Crystal	Space group	Method	Formation energy per atom [eV/atom]
Cs2Cu2Br3Cl3	Fmm2, no. 42	PET-OMAD-S (machine-learned potential)	-1.14